r2SCAN + a Boltzmann size-effect model predicts that LiRhIn2 [Fm-3m] (single-crystalline, (001) top surface, I ∥ [110], specularity parameter p = 0 at all surfaces) (remark: not checked against measurements; its bulk resistivity comes from a calculation that missed its lab check) has a thin-film resistivity at 295 K (5 nm thick) of 18.7 μΩ cm, a thin-film resistivity at 295 K (10 nm thick) of 13.9 μΩ cm and a thin-film resistivity at 295 K (20 nm thick) of 11.2 μΩ cm.
PBEsol on HSE06 geometries gives N on Ga's site in wurtzite GaN [P63mc] (charge -1, spin 1/2, about Cs symmetry, nucleus: N with 1 N at 1.46 Å and 3 Ga at 1.98 to 2.14 Å, 1.46 Å from the atom with the most spin, mean of 2 alike) an isotropic ¹⁴N hyperfine coupling a of -2.75 MHz, an axial ¹⁴N hyperfine coupling b (A∥ = a + 2b) of 3.23 MHz, a quadrupole coupling eQVzz/h of ¹⁴N of 3.28 MHz and a net spin on the atom (in its Voronoi cell) of 0.063 electrons.
GGA-PBEsol gives strontium-doped tetragonal Hf0.5Zr0.5O2 (space group P42/nmc) with Sr on 6.25% of its cation sites and compensating vacancies on 3.12% of its O sites (lattice-matched to the polar phase's (001) plane under -2% biaxial strain, own minimum-energy orientation, cation disorder from a single Hf15Zr15Sr2O62 SQS) (remark: not checked against measurements; the tetragonal cell is distorted, and is tetragonal only on average) a computed band gap (counting any defect levels) of 3.85 eV.
ωB97M-V//ωB97X-D3(BJ) predicts that the gas-phase dissociation PMe2(OSiMe3)⁺ → PMe2 + OSiMe3⁺ (rearranged) (remark: not checked against measurements) has a dissociation energy at 0 K of 2.84 eV.
scalar-relativistic r2SCAN gives the Ne + As system (two neutral atoms in free space) (lowest-energy electronic state found) a highest occupied orbital energy (2.8 Å apart) of -6.07 eV, a highest occupied orbital energy (3 Å apart) of -6.17 eV and a highest occupied orbital energy (3.25 Å apart) of -6.25 eV.
optB88-vdW//rev-vdW-DF2 gives cyclo[CCCHCHCH] adsorbed on Mo(110) (remark: the same calculation in rev-vdW-DF2 missed its lab check) a formation energy (against CH4(g) and H2(g)) of 4.18 eV.
LAK + Boltzmann transport predicts that Si-terminated fluorite NiSi2(111) under a thin melt-quenched SiO2 layer (layer of 40 atoms per nm², mean of 2 samples, cut with its top layer 0.78 Å above the next (Ni) layer, 151 Å² surface cell) (remark: the same calculation in r2SCAN missed its lab check on pure metals; a learned potential made the layer) has a diffuseness 1 - p of electron scattering (share of drift momentum lost, 0 if specular) of 0.723 and an added resistivity times thickness per surface of a thick film of 22.64 μΩ cm nm.
HSE06 ΔSCF on r2SCAN geometries predicts that a Ga atom (with a share of the trapped electrons; neighbours O at 1.83, 1.88 and 2.03 Å; nearest metal In at 2.70 Å; 2.69 Å from the defect) at an O vacancy holding one H (charge -1; as H on metal; the missing O was bonded to 1 In and 2 Ga; nearest metals Ga at 1.8 Å, In at 2.0 Å, Ga at 2.7 Å, Ga at 3.0 Å and Ga at 3.5 Å) in amorphous In-Ga oxide (In:Ga = 3:1) (remark: not checked against measurements; a learned potential made the glass; it may ionize in a larger cell; metals trap two of the electrons, and in HSE06 such forms are almost never as stable as charge +1; without the cell's charged background, about 0.2 eV higher per unit of positive charge) has a core-level Ga 2p binding-energy shift (relative to its element's mean in the defect-free film) of -0.66 eV.
transition-state theory on r2SCAN+rVV10 predicts that tetrakis(dimethylamido)hafnium adsorbed on a full inhibitor layer of acetic acid (bound by AcOH + OH* → C2H3O2* + H2O; 4.1 per nm²) on amorphous TiO2 with 4.1 OH per 100 Å² of surface (1.46 nm² slab cell, gas phase at 10 Pa) (remark: not checked against measurements; one patch of a glass that a learned potential made; with estimated vibrations) has a log10 of the equilibrium fractional coverage by the intact molecule, ignoring reactions (250 °C) of -9.7.
PBE0-D3(BJ)//ωB97X-D3(BJ) gives the gas-phase ion-pair formation e⁻ + TaEtCl3 → TaCl3⁻ + C2H5⁺ + e⁻ (remark: not checked against measurements; a ground state's spin is unsure) a thermochemical threshold energy at 0 K of 9.47 eV.
r²SCAN gives an O atom (bonded to 3 In and 1 Zn; 3.26 Å from the defect) at an O vacancy (charge +2; the missing O was bonded to 1 In, 1 Ga and 2 Zn; nearest metals Zn at 2.0 Å, Zn at 2.3 Å, In at 2.6 Å, Ga at 2.9 Å and Ga at 3.2 Å) in amorphous In-Ga-Zn oxide (In:Ga:Zn = 5:1:3) (remark: such values missed their lab check; a learned potential made the glass; includes a lasting rearrangement of the glass) a quadrupole coupling C_Q of ¹⁷O of 2.35 MHz and a field-gradient asymmetry η of 0.34.
ωB97M-V/SMD//B3LYP-D4 with 12 explicit outer waters and a learned potential's vibrations predicts that the aqueous conversion of [Pb(C2H6O7P2)(H2O)3] (square pyramidal, singlet, ligand bound by 2 phosphoryl O, protonated at alcohol O and phosphoryl O ×2) to [Pb(C2H6O7P2)(H2O)4] (octahedral, singlet, ligand bound by 2 phosphoryl O, protonated at alcohol O and phosphoryl O ×2) (balanced by liquid water; ligand, in any protonation state: 1-hydroxyethane-1,1-diphosphonate) (remark: not checked against measurements; unsure by about 10 kJ/mol) has a standard Gibbs energy change at 25 °C of 10.0 kJ/mol.
scalar-relativistic r2SCAN gives an isolated pair of neutral B and Os atoms (lowest electronic state found, relative to the separate atoms) (remark: not checked against measurements) an interaction energy (0.5 Å apart) of 588.4 eV and an interaction energy (0.6 Å apart) of 328.0 eV.
LAK + Landauer transport predicts that Al at the Σ13 (320)[001] symmetric tilt grain boundary in fcc Cu (substituting for Cu, 4.34 solute atoms per nm²) (remark: the same calculation in r2SCAN missed its lab check on pure metals' clean boundaries; may not be converged) has a specific resistance added to the clean boundary's of 0.063 fΩ m², a specific resistance of 0.183 fΩ m², a mean electron reflection probability of 17.6 % and a Landauer conductance per area of 0.9584 ×10¹⁵ S/m².
HSE predicts that calcium replacing aluminum in aluminum nitride (AlN) (spin state with total moment 2 μB for defect charge +1 and 1 μB for defect charge 0) (remark: the carrier changes its orbital on the way; from an extrapolated curve; such barriers missed their lab check, and real ones can be far lower) has a classical capture barrier from the configuration-coordinate curves (hole capture at charge 0) of 0.02 eV.
optB88-vdW//rev-vdW-DF2 predicts that the dissociation of adsorbed CH3C(CH)NCCH2 into adsorbed CH3CCH and CH2CN on the Si-terminated CoSi2(111) surface (remark: the same calculation in rev-vdW-DF2 missed its lab check) has an activation barrier from the adsorbed reactant of 1.19 eV.
r2SCAN with half a core hole gives an O atom (neighbours Zn at 1.96 Å (which has 4 O), Ga at 1.98 Å (6 O), In at 2.19 Å (5 O), Zn at 2.28 Å (5 O)) in amorphous InGaZnO_x (In/Ga/Zn molar ratio 1/3/2) (pristine, quenched model 1, 1 eV broadening, energies calibrated against the measured ZnO peak) (remark: such values missed their lab check; a learned potential made the glass) an onset of the O K-edge absorption (where the cross-section reaches 0.25 Mb) of 531.86 eV, a centroid of the O K-edge absorption (over 528 to 548 eV) of 538.76 eV, a peak energy of the O K-edge absorption (1st of 3 peaks) of 535.0 eV, a peak energy of the O K-edge absorption (2nd of 3 peaks) of 537.7 eV and a peak energy of the O K-edge absorption (3rd of 3 peaks) of 539.7 eV.
transition-state theory on RPBE//r2SCAN+rVV10 gives the reaction PH3(g) + CH3* → PH2* + CH4(g) (exchange with a surface group; the molecule's H atom bonds to the surface group's C atom, and the rest of the molecule stays on the surface) at a surface Ga atom at the trench's edge on otherwise clean GaAs(001)-β2(2×4) (a neighbouring As bears H, 2.55 nm² cell) (remark: not checked against measurements) a log10 of the rate of crossing the barrier in s⁻¹ (from the gas at 1 Torr, per free site, 400 °C) of -8.4, a log10 of the rate of crossing the barrier in s⁻¹ (from the gas at 1 Torr, per free site, 550 °C) of -6.4 and a log10 of the rate of crossing the barrier in s⁻¹ (from the gas at 1 Torr, per free site, 700 °C) of -5.1.
LAK on r2SCAN geometries predicts that an O atom (bonded to 3 In and 1 Ga at 2.05 to 2.45 Å) in amorphous InGaZnO4 cooled from the melt at 3 K/ps (pristine structure from quench run 8) (remark: such values missed their lab check; a learned potential made the glass) has a quadrupole coupling C_Q of ¹⁷O of 1.70 MHz.
ωB97M-V//ωB97X-D3(BJ) gives the gas-phase dissociative electron attachment e⁻ + SnMe2(tBu) → SnMe(tBu)⁻ + CH3 (remark: not checked against measurements) a thermochemical threshold energy at 0 K of 0.86 eV.
scalar-relativistic r2SCAN gives the Cr + Ni system (two neutral atoms in free space) (lowest-energy electronic state found) a highest occupied orbital energy (1.2 Å apart) of -3.69 eV, a highest occupied orbital energy (1.3 Å apart) of -3.36 eV, a highest occupied orbital energy (1.4 Å apart) of -3.14 eV, a highest occupied orbital energy (1.5 Å apart) of -3.20 eV, a highest occupied orbital energy (1.6 Å apart) of -3.36 eV and a highest occupied orbital energy (1.8 Å apart) of -3.61 eV.
optB88-vdW//rev-vdW-DF2 predicts that the dissociation of adsorbed NH2NH into adsorbed NHNH and H on W(110) (remark: the same calculation in rev-vdW-DF2 missed its lab check) has an activation barrier from the adsorbed reactant of 1.08 eV.
rev-vdW-DF2 gives the dissociation of adsorbed CH3C(C)CH2 into adsorbed CH3C(C)CH and H on Ru(10-15) (remark: this method missed its lab check) an activation barrier from the adsorbed reactant of 0.30 eV.
HSE gives a three-Ga-backed N dangling-bond trap near Si3N4 on polar-face Al0.25Ga0.75N (0.9 Å into the Al0.25Ga0.75N from interface 2, the N face, (000-1), of Al0.25Ga0.75N against Si3N4, total charge 0, reaction: N• + H2 → N-H + H) (remark: one path at one site in one model; the released atom ends up bonded, not free; the start is hardly a minimum; not checked against measurements) an energy of the initial state relative to the neutral dangling bond alone and H2 in the gas of 0.81 eV.
r²SCAN predicts that Be-doped zincblende GaN (6.25% cation substitution) with charge-compensating vacancies on 2.08% of the N sites (σ = 0, single SQS configuration, Ga45Be3N47) (remark: not checked against measurements) has a lattice constant a of 4.480 Å.
PBE0-D3(BJ)//ωB97X-D3(BJ) predicts that the gas-phase ion-pair formation e⁻ + Ga(iPr) → Ga⁺ + iPr⁻ + e⁻ (remark: not checked against measurements) has a thermochemical threshold energy at 0 K of 8.57 eV.
PBE0-D3(BJ)//ωB97X-D3(BJ) predicts that the encounter complex for gas-phase conversion of NbBr5 and AlI3 into NbBr4I and AlBrI2 by ligand exchange (singlet spin state) (remark: not checked against measurements) has an enthalpy at 298 K relative to the separated reactants of -58.3 kJ/mol.
HSE06 on r2SCAN geometries gives a Zn atom (bonded to 4 O; 3.80 Å from the defect) at an O vacancy (charge 0; the missing O was bonded to 2 Ga and 2 Zn; nearest metals Zn at 1.7 Å, Ga at 1.8 Å, Ga at 1.8 Å, Zn at 2.6 Å and Zn at 3.1 Å) in a-Ga-Zn-O (cation ratio Ga:Zn = 1:1) (remark: such values missed their lab check; a learned potential made the glass) a quadrupole coupling C_Q of ⁶⁷Zn of -18.5 MHz.
LDA predicts that wurtzite AlN with Hf on 2.08% of the cation sites and C on 2.08% of the anion sites (stress-free, one quasi-random Al47HfCN47 cell, single domain) (remark: the same calculation in r2SCAN+rVV10 missed its lab check) has a piezoelectric constant d33 of 7.1 pm/V, a piezoelectric constant d31 of -2.8 pm/V, a piezoelectric constant d15 of -3.0 pm/V and a piezoelectric constant d33,f of a clamped film (along c) of 5.31 pm/V.
HSE06 ΔSCF on r2SCAN geometries gives an In atom (neighbours O at 2.06, 2.07, 2.13, 2.28 and 2.62 Å; nearest metal Zn at 3.10 Å; 2.89 Å from the defect) at interstitial H (charge +1; as a hydroxyl; nearest metals Zn at 2.4 Å, Zn at 2.5 Å, Zn at 2.7 Å, Ga at 2.9 Å and In at 2.9 Å) in amorphous In-Ga-Zn oxide (In:Ga:Zn = 1:3:6) (remark: not checked against measurements; a learned potential made the glass; without the cell's charged background, about 0.2 eV higher per unit of positive charge) a core-level In 3d binding-energy shift (relative to its element's mean in the defect-free film) of 0.75 eV.
optB88-vdW//r2SCAN+rVV10 gives H2 adsorbed on amorphous SiO2 with 4.1 OH per nm², carrying the product of O-H* + Mo(cht)(CO)3 → O-Mo(CO)3(cht·H)* (1.45 nm² cell) (remark: not checked against measurements; one patch of a glass that a learned potential made; the slab has a lower form) a molecular adsorption energy (negative if bound) of -0.19 eV.
r²SCAN predicts that an O atom (bonded to 3 Ga; 2.97 Å from the defect) at interstitial H (charge -1; as a hydroxyl; nearest metals Ga at 2.4 Å, Ga at 2.4 Å, Ga at 2.8 Å, Ga at 3.0 Å and Ga at 3.3 Å) in Ga2O3 with an amorphous structure (remark: such values missed their lab check; a learned potential made the glass; metals trap two of the electrons, and in HSE06 such forms are almost never as stable as charge +1; includes a lasting rearrangement of the glass) has a quadrupole coupling C_Q of ¹⁷O of 5.36 MHz and a field-gradient asymmetry η of 0.87.